{"formula": "Li3SbS4", "sg": "I-42m", "case": "Sn substituting for Sb, 1 in 8", "xc": "r²SCAN", "substitution energy [eV]": 0.76}